Crystal  Space group  Functional  net magnetization [μ_B/atom]
Mg4As2S  I-42d  HSE06  0.00
ZnRhSr2  R3m, No. 160  r2SCAN  0.00
SnRhK  P4/nmm, No. 129  r2SCAN  0.00
K2SnCl6  P21/c  r2SCAN  0.00
Sn2Pd2Sc  Pmmn, No. 59  r2SCAN  0.00
GaMg2CuS4  I-4, No. 82  r2SCAN  0.00
Sr5Nb4O15  P-3c1  r2SCAN  0.00
Ti3MgLa2Ca2O12  P1, No. 1  r2SCAN  0.00
TlMgLa  P-62m, No. 189  r2SCAN  0.00
Ca3Ta2O8  I41/a  HSE06  0.00
W2AlNiO8  P1, No. 1  r2SCAN+U  0.00
ScLiS2  R-3m, No. 166  r2SCAN+rVV10  0.00
Zr2Ga2AlC4  P63/mmc  r2SCAN  0.00
NaTlO  C2/m  optB86b-vdW  0.00
Y5SiTe4  I4/m, No. 87  r2SCAN+rVV10  0.00
NiBiO4  I4_1md, No. 109  HSE06  0.17
ZrNbP3O12  R3c, No. 161  HSE06  0.00
Ta4Ca3O12F2  R-3m, No. 166  r2SCAN  0.00
Ti4N  Pm-3m, No. 221  r2SCAN  0.00
magnesium indium selenide  R-3m, No. 166  rev-vdW-DF2  0.00
ordered Hg0.2Zn0.8S  I-4, No. 82  r2SCAN+rVV10  0.00
SrMgFe2Ti2P6O24  R3, No. 146  r2SCAN+U  0.00
tetragonal barium yttrium tantalate  -  r2SCAN  0.00
B16BiAs8P7  I-4, No. 82  r2SCANh  0.00
Rh7Sc  Fm-3m, No. 225  r2SCAN  0.00
lithium pyrosilicate  P-42_1m, No. 113  r2SCAN  0.00
LiSrAlF6  P-31c  r2SCAN+rVV10  0.00
MgNiSb2  P-3m1  r2SCAN  0.00
Ru6Bi4O19  P1, No. 1  r2SCAN  0.00
Mg32C15As  Im-3m, No. 229  r2SCANh  0.00
In2PtSr  Cmcm, No. 63  r2SCAN+rVV10  0.00
Y2Rh3Ga  R-3m  r2SCAN  0.00